Simulation summary

According to DFT (r2SCAN), tetragonal La<sub>2</sub>Sc<sub>2</sub>Ge<sub>2</sub>N (I4/mmm) has a density of states within about 0.4 eV of the Fermi level of 0.625 states/eV per atom.
According to hybrid DFT (HSE06), a freestanding sheet of ordered InSe<sub>0.75</sub>S<sub>0.25</sub> (remark: doubtful) has an electron affinity of 4.2 eV.